{"compound": "tetragonal PbTiO3", "space_group": "P4mm", "system": "interstitial As", "method": "r²SCAN with HSE06 band edges", "remark": "a lower state may be missing; an unsure finite-size correction; the host's gap is unsure", "transition level above valence band (+5/+3) [eV]": 0.78, "transition level below conduction band (+5/+3) [eV]": 2.28}
{"compound": "N vacancy filled by SH in a freestanding h-BN monolayer", "method": "r²SCAN+rVV10+SOC", "remark": "such values missed their lab check", "transition level above valence band (+1/0) [eV]": -0.50, "transition level relative to the vacuum level (+1/0) [eV]": -6.54, "transition level above valence band (0/-1) [eV]": 5.38, "transition level relative to the vacuum level (0/-1) [eV]": -0.67}
{"compound": "diamond-cubic Ge", "space_group": "Fd-3m", "system": "substitutional tantalum (Ta_{Ge}), total spin moment of 1 μB in the 0 charge state and 2 μB in the -1 charge state", "method": "r²SCAN", "remark": "this method missed its lab check", "transition level above valence band (0/-1) [eV]": 0.14, "transition level below conduction band (0/-1) [eV]": 0.31}
{"compound": "Mo_Hf defect in a free-standing 1T-HfS2 monolayer", "method": "r²SCAN+rVV10+SOC", "remark": "such values missed their lab check", "transition level above valence band (+2/+1) [eV]": -0.35, "transition level below conduction band (+2/+1) [eV]": 1.91, "transition level relative to the vacuum level (+2/+1) [eV]": -6.99, "transition level above valence band (+1/0) [eV]": 0.08, "transition level below conduction band (+1/0) [eV]": 1.48, "transition level relative to the vacuum level (+1/0) [eV]": -6.56}
{"compound": "beta-Si3N4", "system": "tantalum replacing silicon (Ta_{Si}), total spin moment of 1 μB in the 0 charge state and 0 μB in the -1 charge state", "method": "HSE06", "remark": "the spin is unsure", "transition level above valence band (0/-1) [eV]": 4.31, "transition level below conduction band (0/-1) [eV]": 1.46}
{"compound": "monoclinic HfO2", "space_group": "P2_1/c", "system": "oxygen self-interstitial (O_{i}), total spin moment of 0 μB in the +2 charge state and 1 μB in the +1 charge state", "method": "DD-r²SCAN", "transition level above valence band (+2/+1) [eV]": 1.19, "transition level below conduction band (+2/+1) [eV]": 5.39}
{"compound": "O-site N in amorphous Ga-Zn mixed oxide ([Ga]:[Zn] = 1:5)", "system": "at an O site with original Zn–O bond lengths of 1.89, 1.94, 1.96 and 2.19 Å", "method": "HSE06", "remark": "a learned potential made the glass; not checked against measurements, and a related check on crystals missed; one site in one model", "transition level above valence band (+1/-1) [eV]": 1.70}
{"compound": "InGaZnO4", "space_group": "P2/m", "system": "platinum replacing gallium (Pt_{Ga}), ordered cation arrangement, most stable geometry at each charge q", "method": "r²SCAN", "remark": "not checked against measurements", "transition level above valence band (0/-1) [eV]": 1.61, "pressure coefficient of the transition level's height above the valence band (0/-1) [meV/GPa]": 6, "pressure coefficient of the transition level's depth below the conduction band (0/-1) [meV/GPa]": 14}
{"compound": "2H-MoS2", "space_group": "P6_3/mmc", "system": "magnesium replacing molybdenum (Mg_{Mo})", "method": "HSE06", "transition level above valence band (0/-1) [eV]": 0.20, "transition level below conduction band (0/-1) [eV]": 1.25}
{"compound": "Mn on Mo's site beside a vacancy of Te in free-standing monolayer 2H-MoTe2", "method": "r²SCAN+rVV10+SOC", "remark": "such values missed their lab check", "transition level above valence band (+1/0) [eV]": 0.00, "transition level below conduction band (+1/0) [eV]": 1.04, "transition level relative to the vacuum level (+1/0) [eV]": -4.95, "transition level above valence band (0/-1) [eV]": 0.48, "transition level below conduction band (0/-1) [eV]": 0.56, "transition level relative to the vacuum level (0/-1) [eV]": -4.46}
{"compound": "quartz (SiO2)", "space_group": "P3_221", "system": "potassium interstitial defect (K_{i}), total spin moment of 1 μB in the 0 charge state and 0 μB in the -1 charge state, with a metastable structure in the -1 charge state", "method": "HISS", "remark": "one charge is never the lowest (negative U); this method missed its lab check", "transition level above valence band (0/-1) [eV]": 7.37, "transition level below conduction band (0/-1) [eV]": 1.60}
{"compound": "C_Se defect in freestanding single-layer 2H-WSe2 at +4% biaxial strain", "method": "HSE06", "remark": "such values missed their lab check", "transition level above valence band (0/-1) [eV]": 1.37, "transition level below conduction band (0/-1) [eV]": 0.11, "transition level relative to the vacuum level (0/-1) [eV]": -4.22}
{"compound": "alpha-Al2O3", "system": "aluminum vacancy (V_{Al}), lowest-energy configuration for each charge state", "method": "DD-r²SCAN", "remark": "not checked against measurements", "transition level above valence band (-1/-2) [eV]": 2.73, "pressure coefficient of the transition level's height above the valence band (-1/-2) [meV/GPa]": 3, "pressure coefficient of the transition level's depth below the conduction band (-1/-2) [meV/GPa]": 47}
{"compound": "P_S defect in a free-standing 1T-PtS2 monolayer", "method": "dielectric-dependent range-separated hybrid r²SCAN", "remark": "such values missed their lab check", "transition level above valence band (+1/0) [eV]": 0.52, "transition level below conduction band (+1/0) [eV]": 2.64, "transition level relative to the vacuum level (+1/0) [eV]": -6.75, "transition level above valence band (0/-1) [eV]": 1.76, "transition level below conduction band (0/-1) [eV]": 1.40, "transition level relative to the vacuum level (0/-1) [eV]": -5.50}
{"compound": "interstitial Tl in amorphous SiO2", "system": "cell average, taking the minimum-energy configuration from each cell", "method": "PBEsol on r²SCAN geometries", "remark": "not checked against measurements; a learned potential made the glass; a charge between them is left out, as it didn't stay on the guest; inside a band", "transition level above valence band (+3/+1) [eV]": -1.46}
{"compound": "Ge substituting for Sn in free-standing monolayer SnO", "method": "rev-vdW-DF2", "remark": "such values missed their lab check", "transition level above valence band (0/-1) [eV]": 3.13, "transition level below conduction band (0/-1) [eV]": -0.08, "transition level relative to the vacuum level (0/-1) [eV]": -2.46}
{"compound": "wurtzite AlN", "space_group": "P6_3mc", "system": "hafnium replacing aluminum (Hf_{Al}), lowest-energy configuration for each charge state", "method": "r²SCAN", "remark": "the spin is unsure; not checked against measurements", "transition level above valence band (0/-1) [eV]": 4.88, "pressure coefficient of the transition level's height above the valence band (0/-1) [meV/GPa]": 10, "pressure coefficient of the transition level's depth below the conduction band (0/-1) [meV/GPa]": 32}
{"compound": "wurtzite GaN", "space_group": "P63mc", "system": "interstitial O, net spin 1 μB at charge -1 and 0 μB at charge -2, in a metastable form at charge -2", "method": "HSE06", "remark": "one charge is never the lowest (negative U)", "transition level above valence band (-1/-2) [eV]": 2.56, "transition level below conduction band (-1/-2) [eV]": 0.66}
{"compound": "C", "space_group": "Fd-3m", "system": "substitutional magnesium (Mg_{C})", "method": "r²SCAN with HSE06 band edges", "remark": "the host's gap may be too narrow", "transition level above valence band (+1/0) [eV]": 1.48, "transition level below conduction band (+1/0) [eV]": 3.82, "transition level above valence band (0/-1) [eV]": 2.25, "transition level below conduction band (0/-1) [eV]": 3.05}
{"compound": "potassium adatom on free-standing single-layer 1T-ZrS2", "method": "dielectric-dependent range-separated hybrid r²SCAN", "remark": "a shallow level, mostly set by the cell's size; depends on the cell's size; such values missed their lab check", "transition level above valence band (+1/0) [eV]": 2.21, "transition level below conduction band (+1/0) [eV]": 0.65, "transition level relative to the vacuum level (+1/0) [eV]": -5.29}
{"compound": "HfZrO4", "space_group": "Pc", "system": "F on O's site next to N on O's site, an ordered alloy, in its lowest form at each charge", "method": "r²SCAN", "remark": "one charge would lose its carrier to a band; not checked against measurements", "transition level above valence band (0/-1) [eV]": 4.53, "pressure coefficient of the transition level's height above the valence band (0/-1) [meV/GPa]": 17, "pressure coefficient of the transition level's depth below the conduction band (0/-1) [meV/GPa]": -4}
{"compound": "diamond cubic Si", "space_group": "Fd-3m", "system": "zinc–boron complex (Zn_{Si}–B_{Si}), total spin moment of 0 μB in the -1 charge state and 1 μB in the -2 charge state", "method": "DD-r²SCAN", "remark": "the pair isn't bound at some charges", "transition level above valence band (-1/-2) [eV]": 0.77, "transition level below conduction band (-1/-2) [eV]": 0.38}
{"compound": "wurtzite ZnO", "space_group": "P63mc", "system": "C on Zn's site", "method": "HSE06 + a hydrogenic model with r²SCAN's band mass", "remark": "the host's gap may be too narrow", "transition level above valence band (+2/+1) [eV]": 2.41, "transition level below conduction band (+2/+1) [eV]": 0.13, "transition level above valence band (+1/0) [eV]": 2.51, "transition level below conduction band (+1/0) [eV]": 0.03}
{"compound": "adatom of Au on free-standing monolayer WS2 (2H) under 2% biaxial compression", "method": "r²SCAN+rVV10", "remark": "such values missed their lab check", "transition level above valence band (+1/0) [eV]": 0.15, "transition level below conduction band (+1/0) [eV]": 1.96, "transition level relative to the vacuum level (+1/0) [eV]": -5.71, "transition level above valence band (0/-1) [eV]": 1.86, "transition level below conduction band (0/-1) [eV]": 0.24, "transition level relative to the vacuum level (0/-1) [eV]": -4.00}